Calculated properties

Task: estimate the r2SCAN result for Ca4GeBi in No. 15.
Answer: magnetization M 0.1 μB per atom

Q: What does r2SCAN+U give for Cr2FeTlO8 in No. 12?
A: The magnetization M is 0.0 μB per atom.

Q: What does r2SCAN give for Al2Ni15La2 in No. 166?
A: The magnetization M is 0.3 μB per atom.

Q: What does r2SCAN give for Au2RhMn in No. 119?
A: The magnetization M is 0.0 μB per atom.

Q: What does r2SCAN+U+rVV10 give for CuRb2ICl3 in No. 41?
A: The magnetization M is 0.0 μB per atom.

Task: estimate the r2SCAN+U+rVV10 result for WTl2OCl5 in No. 107.
Answer: magnetization M 0.0 μB per atom

Q: What does r2SCAN+U give for RaCrAs2O8 in No. 12?
A: The magnetization M is 0.0 μB per atom.

Q: What does r2SCAN give for Ru3VTi2 in No. 123?
A: The magnetization M is 0.0 μB per atom.

Task: estimate the r2SCAN+rVV10 result for Ba3GdScS6 in R-3c.
Answer: magnetization M 0.6 μB per atom

Task: estimate the r2SCAN+U+rVV10 result for MnKRb2Cl6 in No. 14.
Answer: magnetization M 0.4 μB per atom

Q: What does r2SCAN give for Ir5NiS8 in No. 216?
A: The magnetization M is 0.0 μB per atom.

Task: estimate the r2SCAN result for CaFe2AsP in I4mm.
Answer: magnetization M 0.0 μB per atom